Calculated properties

Compound; Symmetry; System; Theory; Remark; Result
gas-phase protolysis Pt(CH3)3Cp + HCl → Pt(CH3)2CpCl + CH4; -; -; ωB97M-V//ωB97X-D3(BJ); this method missed its lab check on activation energies; transition-state enthalpy at 298 K (relative to the separated reactants, singlet path, step 1 of 2) 117.1 kJ/mol
NbCl5 on bare C54-phase TiSi2(001); -; associative (non-dissociative) adsorption at 0.64 nm⁻²; r²SCAN+rVV10; "the thin slab distorts; the surface is metastable, as it has a lower form"; "shortest bond from adsorbate Nb to surface Ti 3.14 Å; shortest bond from adsorbate Cl to surface Ti 2.37 Å; shortest bond from adsorbate Nb to surface Si 2.55 Å; largest change in Nb-Cl bond length on adsorption 0.386 Å"
Ni(CH2CCH2)Cp adsorbed on Ni-terminated δ-Ni2Si(100) (axes b < a < c); -; -; r²SCAN+rVV10//rev-vdW-DF2; the same calculation in rev-vdW-DF2 missed its lab check; formation energy (against Ni(s), CH4(g) and H2(g)) 8.15 eV
amorphous In-Ga-Zn oxide (In:Ga:Zn = 1:4:1); -; "O atom (neighbours Ga at 1.83 Å (which has 4 O), Zn at 2.04 Å (4 O), In at 2.20 Å (6 O); 3.07 Å from the defect) at an O vacancy (charge +1; the missing O was bonded to 1 Ga and 2 Zn; nearest metals Ga at 1.8 Å, Zn at 2.0 Å, Zn at 2.3 Å, Ga at 3.2 Å and Ga at 3.5 Å)"; r²SCAN; "a learned potential made the glass; this form is never the stable one in HSE06"; "net s spin on the atom (in its PAW sphere) 0.003 electrons; net p spin on the atom (in its PAW sphere) 0.032 electrons"
gas-phase dissociative electron attachment e⁻ + SiH3(dmae) → SiH2(dmae)⁻ + H; -; dmae: 2-dimethylaminoethoxo; B2GP-PLYP-D3(BJ)//ωB97X-D3(BJ); not checked against measurements; thermochemical threshold energy at 0 K 2.72 eV
ordered Hf0.5Zr0.5O2; #65; La_Zr defect; DD-RSH-CAM; "a lower state may be missing; this method missed its lab check on levels"; emission width at 300 K (electron capture at charge 0) 0.77 eV
SiH3N(C(CH3)(NCH3))(CH3) adsorbed on Sc/Si-terminated ScSi(010) (axes c < a < b); -; -; detailed balance with unit sticking on optB88-vdW//rev-vdW-DF2; the same calculation in rev-vdW-DF2 missed its lab check on binding energies; "log10 of the desorption rate constant in s⁻¹ (200 °C) -6.0; log10 of the desorption rate constant in s⁻¹ (300 °C) -1.4; log10 of the desorption rate constant in s⁻¹ (400 °C) 1.8"
a-In–Ga–Zn–O with cation ratio In:Ga:Zn = 4:1:1; -; "O atom (bonded to 1 In, 1 Ga and 1 Zn; 3.79 Å from the defect) at an O vacancy holding one H (charge +1; as H on metal; the missing O was bonded to 4 In; nearest metals In at 2.0 Å, In at 2.1 Å, In at 2.2 Å, In at 2.8 Å and In at 3.7 Å)"; r²SCAN; "such values missed their lab check; a learned potential made the glass"; "quadrupole coupling C_Q of ¹⁷O 4.48 MHz; field-gradient asymmetry η 0.46"